At the PBEsol level, the neutral point defect V_O (next to 1 Sn and 1 Ti) in Ba₃Ti₂SnO₉ (P-3m1) (30-atom cell, from the pure elements) shows a defect formation enthalpy ΔHf of 3.88 eV.
According to LDA, the neutral point defect Sb_Se (next to 3 Cu) in CuSnSbSe₃ (P2₁/m) (24-atom cell) has a calculated E_LUMO − E_HOMO of 0.000 eV.
According to r2SCAN, a (110)-oriented surface of YScAuAg (P4mm) (9.7 Å film) has a ⟨dNN⟩ of 2.857 angstrom, a separation of the film's two opposite outermost atomic planes of 7.638 angstrom and a minimum nearest-neighbour distance of 2.760 angstrom.
At the PBEsol level, the (010) surface of CsPdBr3 (C2/m) (10.7 Å film) shows a surface energy γ of 0.05 J/m².